Calculated properties

| Crystal | Symmetry | Method | Remark | Result |
|---|---|---|---|---|
| SrCa3Ag6Ga2 intermetallic | R3m, #160 | r2SCAN+SOC | - | density of states within about 0.4 eV of the Fermi energy 0.461 states/eV per atom |
| In2AlGa3P4Sb2 | Cm, #8 | OFR2 | - | density of states within about 0.4 eV of the Fermi energy 0.058 states/eV per atom |
| ordered PbGe0.5Si4.5 | P3m1, #156 | DFT-HSE06 | - | density of states within about 0.4 eV of the Fermi energy 0.124 states/eV per atom; Hill-averaged shear modulus GH 44.63 GPa; Young's modulus (Voigt–Reuss–Hill average) 111.9 GPa; c11 136.9 GPa; c12 52.69 GPa; c13 33.21 GPa |
| Sn2SiC | Cm, #8 | DFT-PBEsol | doubtful: it relaxed to a cell whose proportions differ from the given one's by over 8% | density of states within about 0.4 eV of the Fermi energy 0.178 states/eV per atom; maximum zone-centre phonon frequency ω_max of the modelled cell 534.5 cm⁻¹ |
| Ca2Co4B4ON | Cmmm, #65 | DFT-PBEsol | - | density of states within about 0.4 eV of the Fermi energy 0.528 states/eV per atom |
| NiSn2 | Fm-3m | DFT-r2SCAN | doubtful | density of states within about 0.4 eV of the Fermi energy 0.341 states/eV per atom |
| IrRhPt10 intermetallic | C2/m, #12 | r2SCAN+D3(BJ)-ATM | - | density of states within about 0.4 eV of the Fermi energy 1.435 states/eV per atom |
| CoPdNi2N (cobalt palladium nickel nitride) | P4/mmm, #123 | MS0 | not the ground state | density of states within about 0.4 eV of the Fermi energy 0.626 states/eV per atom; spin polarization ratio near the Fermi energy -18.17 %; highest spin magnetic moment among all atomic sites 1.731 μ_B |
| TaPt3 intermetallic | Fmmm, #69 | DFT-r2SCAN | - | density of states within about 0.4 eV of the Fermi energy 0.399 states/eV per atom |
| Ti3Co6Ni2Pt intermetallic | C2/m, #12 | DFT-r2SCAN | doubtful | density of states within about 0.4 eV of the Fermi energy 0.520 states/eV per atom; spin polarization ratio near the Fermi energy -82.35 %; maximum zone-centre phonon frequency ω_max of the modelled cell 304.0 cm⁻¹; highest spin magnetic moment among all atomic sites 1.385 μ_B; ΔE_mix vs. P4/mmm TiCo2Pt and P4/mmm TiCo2Ni 11.46 meV atom⁻¹ |
| In3Sn2GeSb3 | R3, #146 | DFT-r2SCAN | - | density of states within about 0.4 eV of the Fermi energy 0.357 states/eV per atom; maximum zone-centre phonon frequency ω_max of the modelled cell 146.4 cm⁻¹; ΔE_mix vs. P3m1 InSnSb and P3m1 InGeSb 8.075 meV atom⁻¹ |
| ZrTiV4Mo6 intermetallic | C2/m, #12 | LAK | - | density of states within about 0.4 eV of the Fermi energy 1.042 states/eV per atom |